DFT results

* reaction Ru(chd)* → Ru* + chd* on Ru(10-15), chd: 1,3-cyclohexadiene: rev-vdW-DF2 Ru-C distance in the transition state (breaking bond) 3.47 Å, magnitude of the transition state's imaginary frequency (rigid slab) 102 cm-1, net Bader charge on the adsorbate in the transition state -0.36 e, zero-point correction to the forward barrier 0.01 eV